Calculated properties

Sn3PbS2Se2, sheet | LDA (remark: doubtful) | EA 3.26 eV
TaAlO4 (space group C2/m), (001) face, film thickness 6.1 Å | HSE03 | EA 2.00 eV